Nb3Zn2 [I4/mmm] / r2SCAN / average volume per atom 16.8 Å³/atom
AuLaTe [P4/nmm] / HISS / average volume per atom 29.2 Å³/atom